Simulation summary

When the As_P defect in Ca2Cu4Si3P (space group P4mm, no. 99) (1 in every 4 substituted) is calculated with DFT (r2SCAN), the average DOS within approximately ±0.4 eV of the Fermi level is 0.248 states/eV per atom.
When the neutral V_Ge defect (site 1 of 6) in Sn3Ge3Si (space group P1, no. 1) (42 atoms per supercell) is calculated with HSE12s, the average DOS within approximately ±0.4 eV of the Fermi level is 0.146 states/eV per atom.
We ran DFT (r2SCAN) on the neutral C_i defect in BaLaPt8B2 (space group P6/mmm, no. 191) (36 atoms per supercell) and found that its average DOS within approximately ±0.4 eV of the Fermi level is 0.360 states/eV per atom.
We ran rVV10 on the Bi_Mo defect (next to 4 S and 2 Se) in Ta2Mo3S5Se5 (space group P1, no. 1) (1 in every 6 substituted) and found that its average DOS within approximately ±0.4 eV of the Fermi level is 0.481 states/eV per atom.
When the Hf_Ti defect in Ti2WGe2 (space group P4/mbm, no. 127) (1 in every 12 substituted) is calculated with SG4, the average DOS within approximately ±0.4 eV of the Fermi level is 0.443 states/eV per atom.
When the neutral V_Cu defect in Ti4CuAl (space group P4/mmm, no. 123) (24 atoms per supercell) is calculated with DFT (r2SCAN) (remark: doubtful: the average over energy may be far from the value at the Fermi level itself, and can even change the other way), the average DOS within approximately ±0.4 eV of the Fermi level is 0.889 states/eV per atom.
When the neutral Al_Cu defect in HfTiCo2Cu2Al2 (space group P-4m2, no. 115) (32 atoms per supercell) is calculated with DFT (r2SCAN), the average DOS within approximately ±0.4 eV of the Fermi level is 0.635 states/eV per atom.
When Sc4RuInGa2 (space group R-3m, no. 166) is calculated with DFT-PBEsol, the average DOS within approximately ±0.4 eV of the Fermi level is 0.454 states/eV per atom.
We ran DFT (r2SCAN) on F substituting for O in CmO2 (space group Fm-3m) (1 in 16) (remark: doubtful) and found that its average DOS within approximately ±0.4 eV of the Fermi level is 0.547 states/eV per atom and its degree of spin polarisation around EF is 100 %.
When CrNi6Sn (space group P4/mmm, no. 123) is calculated with r2SCAN+rVV10, the average DOS within approximately ±0.4 eV of the Fermi level is 1.014 states/eV per atom, the degree of spin polarisation around EF is 37.17 % and the largest local magnetic moment (spin contribution) is 2.417 Bohr magnetons.
When Ta2MoMn (space group P4/mmm, no. 123) is calculated with DFT (r2SCAN), the average DOS within approximately ±0.4 eV of the Fermi level is 0.594 states/eV per atom.
We ran hybrid DFT (HSE06) on La4AlSbSe2 (space group P2/m, no. 10) and found that its average DOS within approximately ±0.4 eV of the Fermi level is 0.362 states/eV per atom.
We ran r2SCAN-L on the N_O defect in Ba3InO (space group Pm-3m, no. 221) (12.5% N substitution) and found that its average DOS within approximately ±0.4 eV of the Fermi level is 0.818 states/eV per atom.
When the neutral V_Hf defect in HfTiN2 (space group P63/mmc, no. 194) (32 atoms per supercell) is calculated with DFT (r2SCAN), the average DOS within approximately ±0.4 eV of the Fermi level is 0.309 states/eV per atom.
When AlB2-type ZrB2 is calculated with AM05, the average DOS within approximately ±0.4 eV of the Fermi level is 0.107 states/eV per atom.
We ran DFT (r2SCAN) on the Pb_Nb defect in NbO (space group Pm-3m, no. 221) (1 in every 12 substituted) and found that its average DOS within approximately ±0.4 eV of the Fermi level is 0.351 states/eV per atom.
When Mo2NiAl5 (space group P4/mmm, no. 123) is calculated with hybrid DFT (HSE06), the average DOS within approximately ±0.4 eV of the Fermi level is 0.376 states/eV per atom.
We ran hybrid DFT (HSE06) on the Cl_O defect in Sc2Ti2Sn2O (space group I4/mmm, no. 139) (1 in every 5 substituted) (remark: doubtful: the cells may differ in a second way, such as a distortion that only some of them made, so their differences needn't come from the stated change) and found that its average DOS within approximately ±0.4 eV of the Fermi level is 0.525 states/eV per atom.
We ran rev-vdW-DF2 on the neutral V_Ni defect (4-fold site) in Ni2HfGe2 (space group P4/nmm, no. 129) (40 atoms per supercell) and found that its average DOS within approximately ±0.4 eV of the Fermi level is 0.439 states/eV per atom.
We ran DFT (LDA) on Al substituting for As (next to 6 Cr and 3 Ti) in TiCrAs (space group P-62m) (1 in 9) and found that its average DOS within approximately ±0.4 eV of the Fermi level is 0.874 states/eV per atom and its largest local magnetic moment (spin contribution) is 0.004 Bohr magnetons.
We ran r2SCAN+SOC on In2Al4N3P3 (space group P1, no. 1) and found that its average DOS within approximately ±0.4 eV of the Fermi level is 0.084 states/eV per atom.
When the Sb_Cu defect (site 2 of 2) in Cu3AsSe4 (space group I-42m, no. 121) (1 in every 12 substituted) is calculated with DFT-PBEsol, the average DOS within approximately ±0.4 eV of the Fermi level is 0.453 states/eV per atom.
When the Pt_Au defect in Nb2Ru2Au (space group P4/mbm, no. 127) (1 in every 6 substituted) is calculated with hybrid DFT (HSE06), the average DOS within approximately ±0.4 eV of the Fermi level is 0.426 states/eV per atom.
When the neutral Hf_Te defect (site 3 of 3) in HfSeTe (space group Cm, no. 8) (27 atoms per supercell) is calculated with rVV10, the average DOS within approximately ±0.4 eV of the Fermi level is 0.477 states/eV per atom.